DFT results

formula	symmetry	method	elastic constant (C44) [GPa]	elastic constant (C55) [GPa]	elastic constant (C66) [GPa]
In3 Pd1	Cmcm	r²SCAN	27.8	55.8	17.4